compound & case & theory & remark & per-cell infrared absorption intensity for light polarized normal to the surface [km/mol] \\
\hline
pristine Ru(0001) slab & band of the symmetric N-C stretch of CH3 bonded to N (one mode per cell) at the reacting site before the step NMe2* + H* → HNMe2 (earlier: HNMe2 dissociates at a bond to H), lateral cell size 1.0 nm² & r2SCAN+rVV10 & not checked against measurements & 5.9 \\
a-SiO$_2$ with 4.1 surface OH sites per nm² & band of the Si-O stretch of OH bonded to Si (mixed with the motion of the slab's own bonds; the lower in wavenumber of 2 such; 3 modes per cell), lateral cell size 1.5 nm² & r2SCAN+rVV10 & not checked against measurements; one small patch, and a learned potential made the glass & 50 \\